crystal & symmetry & case & method & remark & result & lab value \\
\hline
InSn & P4/mmm, tetragonal & -2% strain applied along the [100] axis & HSE06 hybrid DFT & - & computed band gap 0.00 eV & unstrained InSn (phase not stated): band gap = 0 eV (a metal, no gap) \\
Bi2TeO6 & Ccce & on the lattice of Bi2SeO6 & r2SCAN+D4 & - & computed smallest direct gap 1.727 eV & - \\
KLi2SbSe2S2 & Fmm2 & - & r2SCAN+D3(BJ) & - & volume 24.9 Å³/atom & - \\
BAl4Sb3As2 & R3m, rhombohedral & - & r2SCAN+SOC & - & density of states within about 0.2 eV of the Fermi level 0.040 states/eV per atom & - \\
VWO2 & R-3m, rhombohedral & - & GGA-PBEsol & - & volume 10.4 Å³/atom & - \\
TiRh7 & Fm-3m & +2% biaxial strain in the (001) plane & GFN1-xTB (tight binding) & without LO-TO splitting & highest zone-center phonon 215 cm-1 & - \\
ZrSSe & Pmn21 & on the lattice of TiSSe & rVV10 & - & lowest optical phonon at the zone centre (negative if imaginary) 24.42 cm⁻¹ & - \\
lanthanum lutetium oxide & P-6m2, hexagonal & - & r2SCAN meta-GGA & - & hole mass (harmonic mean over directions) 1.794 m_e & - \\
BaPtAuIn & R3m, rhombohedral & - & r2SCAN+SOC & - & computed band gap 0.00 eV & - \\
calcium dioxide & Immm, orthorhombic & (100)-plane biaxial strain: -0.75% & SCAN & - & energy relative to the unstrained cell 1.141 meV/atom; mean in-plane stress, positive in tension -1.399 GPa & - \\
CuAu-ordered GaAlN2 & - & under an applied pressure of 5 GPa & GGA-PBEsol & - & volume 10.7 Å³/atom & - \\
AgPt7Ge2 & Cm & - & GGA-PBEsol & - & volume 16.0 Å³/atom & - \\
hexagonal gadolinium sesquioxide & P-3m1, trigonal & (10-10)-plane biaxial strain: -2.4% & HISS & - & largest spin moment on one atom 6.917 μB; energy relative to the unstrained cell 7.805 meV/atom; mean in-plane stress, positive in tension -3.747 GPa & - \\
MgY2Ag & Fm-3m & - & OFR2 & - & volume 24.9 Å³/atom & - \\
Li2PbGeS4 & I-42m & -2.4% uniaxial strain along [001] & r2SCAN meta-GGA & - & volume 20.7 Å³/atom & - \\
Hf2GeSiO8 & C2/m & - & BEEF-vdW & - & formation energy -2.73 eV/atom & - \\
TaCu2Al3 & P4/mmm, tetragonal & - & PET-OMat-S (machine-learned potential) & - & bulk modulus 131 GPa & - \\
PdC2 & Pa-3, cubic & - & SevenNet-l3i5 (machine-learned potential) & - & longitudinal speed of sound in a polycrystal 5.787 km/s; transverse speed of sound in a polycrystal 2.341 km/s; elastic Debye temperature 358.6 K & - \\
Sn2AsS & R-3m, rhombohedral & - & SevenNet-0 (machine-learned potential) & - & lowest optical phonon at the zone centre (negative if imaginary) -86.09 cm⁻¹ & - \\
ScIn4GaN6 & C2/m, monoclinic & - & GGA-PBEsol & - & electron effective mass 0.10 m_e & - \\
CsLi2TeBr & I4mm & - & GGA-PBEsol & - & density 3.944 g/cm³; mean distance to the nearest neighbour 2.912 Å; lattice constant a 4.553 Å; lattice constant c 14.39 Å; mean distance from the Br site to its 4 nearest neighbours 2.696 Å & - \\
NbAuAl & P63/mmc & - & HSE12 & - & lowest optical phonon at the zone centre (negative if imaginary) 67.19 cm⁻¹ & - \\
ZnSc2ZrN4 & I-4, tetragonal & - & HSE06 hybrid DFT & - & formation energy -1.34 eV/atom & - \\
Ga4As2BiP & I-4, tetragonal & (110)-plane biaxial strain: +1.6% & HSE06 hybrid DFT & - & computed smallest direct gap 0.410 eV & - \\
Li2NaInCl6 & R3 & -0.8% biaxial strain in the (10-10) plane & GGA-PBEsol & - & lowest optical phonon at the zone centre (negative if imaginary) 88.78 cm⁻¹ & - \\
NiW3B4 & Cm, monoclinic & shear strain of +5.4% between the [100] and [010] directions & HSE06 hybrid DFT & - & computed band gap 0.00 eV & - \\
D1a WNi4 & - & +2% strain applied along the [100] axis & HSE06 hybrid DFT & - & density of states within about 0.2 eV of the Fermi level 0.506 states/eV per atom; energy relative to the unstrained cell 2.720 meV/atom; uniaxial stress, positive in tension 3.923 GPa & - \\
SrCoO6Br & P312, trigonal & - & HSE06 hybrid DFT & - & lowest optical phonon at the zone centre (negative if imaginary) 125.6 cm⁻¹ & - \\
AgCuZn2 & Pmm2, orthorhombic & - & PET-OMAD-S (machine-learned potential) & - & shear modulus (Hill average) 39.78 GPa; Young's modulus (Hill average) 107.4 GPa; Poisson's ratio (Hill average) 0.349; longitudinal speed of sound in a polycrystal 4.349 km/s; transverse speed of sound in a polycrystal 2.092 km/s; elastic Debye temperature 291.9 K & - \\
LiSrP & P4/nmm, tetragonal & - & GGA-PBEsol & - & volume 21.3 Å³/atom & - \\
BaClBr & Pnma, orthorhombic & - & rev-vdW-DF2 & - & computed smallest direct gap 4.731 eV & - \\
wurtzite magnesium monosulfide & P63mc, hexagonal & initialized in the wurtzite phase & r2SCAN meta-GGA & - & bulk modulus 61 GPa & MgS (Fm-3m): bulk modulus = 78.9 GPa \\